Calculated properties

trigonal Ga5AlP6 (P31m) by AM05 (remark: doubtful: it includes the strain energy of another functional's geometry) → E_f -0.41 eV atom⁻¹
Ru3PdAl4 (Im-3m) by RPA@r2SCAN → E_f -0.76 eV atom⁻¹
orthorhombic TiIr (Cmmm), -1.5% biaxial strain in the (001) plane by LDA → calculated VBM–CBM gap 0.00 eV [measured: unstrained TiIr (phase not stated): band gap = 0 eV (a metal, no gap)]
tetragonal HfTiIr4Zn2 (P4/mmm) by PBEsol → lowest optical-branch frequency at the BZ center (negative for an imaginary mode) 78.85 cm^-1